Simulation summary

With r2SCAN+D4, we obtain for cubic beryllium peroxide (Pa-3, no. 205) an effective mass of electrons of 1.74 mₑ.
Calculations on Sn3Ge2SiN8 (R3m) (+1% uniaxial strain along [1-100], other dimensions held) with DFT-PBEsol yield an effective mass of electrons of 0.19 mₑ.
Calculations on monoclinic HfAl2F8 (C2/m, no. 12) (+1% biaxial strain in the (010) plane) with TM (remark: doubtful) yield an effective mass of electrons of 5.63 mₑ.
With DFT-r2SCAN, we obtain for AgNa2Cl3 (P-3m1) an effective mass of electrons of 0.42 mₑ.
Calculations on hexagonal RbScTe2 (P6_3/mmc, no. 194) with DFT (LDA) yield an effective mass of electrons of 0.54 mₑ.
Calculations on tetragonal C3H9In (P4_2/n, no. 86) (at 3 GPa) with mTASK yield an effective mass of electrons of 1.36 mₑ.
Calculations on β-TeO2 (Pbca) with rev-vdW-DF2 yield an effective mass of electrons of 0.50 mₑ.
Calculations on KMnCl3 (Pm-3m) (at 1 GPa) with DFT-PBEsol (remark: doubtful) yield an effective mass of electrons of 2.56 mₑ.
With r2SCAN+D4, we obtain for monoclinic As2SSe2 (C2/m, no. 12) (at 0.5 GPa) an effective mass of electrons of 0.17 mₑ.
With DFT-r2SCAN, we obtain for rhombohedral double perovskite Ba2BiTaO6 (+2.4% shear strain between [1-100] and [0001]) an effective mass of electrons of 0.50 mₑ.
With DFT (LDA), we obtain for orthorhombic InAl5P6 (C222, no. 21) (-2.25% biaxial strain in the (001) plane, other dimensions held) an effective mass of electrons of 0.33 mₑ.
Calculations on monoclinic CH7N7O4 (Pc, no. 7) (-3% biaxial strain in the (001) plane) with DFT (LDA) (remark: doubtful) yield an effective mass of electrons of 6.07 mₑ.
Calculations on orthorhombic barium dititanate (Pnma, no. 62) (+1.6% uniaxial strain along [010], other dimensions held) with DFT-r2SCAN yield an effective mass of electrons of 2.31 mₑ.
Calculations on C20H14N2 (P-1) (at 3 GPa) with vdW-DF2 yield an effective mass of electrons of 2.52 mₑ.
Calculations on triclinic C18H14O2S2 (P-1, no. 2) (at 2 GPa) with SCC-DFTB+LJ (tight binding) (remark: doubtful) yield an effective mass of electrons of 2.89 mₑ.
With DFT-r2SCAN, we obtain for rhombohedral CsICl6 (R-3, no. 148) (remark: doubtful) an effective mass of electrons of 1.33 mₑ.
Calculations on C6H12N2S4 (P-1) (at 4 GPa) with HISS yield an effective mass of electrons of 0.47 mₑ.
With rVV10, we obtain for C4H10 (P21/c) (-3.6% biaxial strain in the (001) plane) (remark: doubtful: two programs disagree under rVV10) an effective mass of electrons of 2.37 mₑ.
With r2SCAN+rVV10, we obtain for orthorhombic CH3GeNO (Pnma, no. 62) an effective mass of electrons of 1.13 mₑ.
Calculations on Be2Si2P3As (P1) (P1 order with 58% unlike pairs) with DFT-PBEsol yield an effective mass of electrons of 0.29 mₑ.
With DFT-HSE06, we obtain for monoclinic BaNa2GeSSe3 (Cm, no. 8) (+2% biaxial strain in the (001) plane, other dimensions held) an effective mass of electrons of 0.47 mₑ.
Calculations on tetragonal Rb3NbO4 (I-42m, no. 121) (+4.5% biaxial strain in the (100) plane, other dimensions held) with SCAN yield an effective mass of electrons of 0.61 mₑ.
With DFT-PBEsol, we obtain for columbite calcium metaniobate (remark: doubtful) an effective mass of electrons of 5.84 mₑ.
With SCAN+rVV10, we obtain for monoclinic MgCu2SiSSe3 (Cm, no. 8) (+1.6% biaxial strain in the (001) plane) an effective mass of electrons of 0.18 mₑ.